## InSnAlZnO$_x$ glass (In:Sn:Al:Zn = 50:28:16:6)
r2SCAN+rVV10 results
remark: a learned potential made the glass; this method failed its lab check; its conductivities tend to be low
κ_AF at 100 K: 0.424 W/m·K
κ_AF at 150 K: 0.562 W/m·K
κ_AF at 200 K: 0.660 W/m·K
κ_AF at 250 K: 0.728 W/m·K
κ_AF at 400 K: 0.834 W/m·K
κ_AF at 500 K: 0.866 W/m·K

## amorphous tin-germanium-antimony-tellurium (15 at.% Sn, 22 at.% Ge, 27 at.% Sb and 36 at.% Te)
r2SCAN+rVV10 results
remark: a learned potential made the glass; this method failed its lab check; its conductivities tend to be low
κ_AF at 600 K: 0.172 W/m·K

## amorphous Sb20Ge15Se65
r2SCAN+rVV10 results
remark: a learned potential made the glass; this method failed its lab check; its conductivities tend to be low
κ_AF at 600 K: 0.148 W/m·K

## amorphous GeTe6Se3
r2SCAN+rVV10 results
remark: a learned potential made the glass; this method failed its lab check; its conductivities tend to be low
κ_AF at 600 K: 0.132 W/m·K